First-principles data

With transition-state theory on ωB97M-V//r2SCAN+rVV10, we obtain for the reaction Ru(dmbd)(CO)3 → Ru(dmbd)(CO)2* + CO (Ru(dmbd)(CO)3 = tricarbonyl(2,3-dimethylbutadiene)ruthenium) on a-HfO2 (F coverage: 6.7 nm⁻²) (1.19 nm² cell, gas at 10 Pa) (remark: not checked against measurements; one patch of a glass that a learned potential made; the slab has a lower form) a kB T² d ln k_des/dT for the gaseous product at 250 °C of 0.40 eV and a log10 k_des (k_des in s⁻¹) for the gaseous product at 250 °C of 11.9.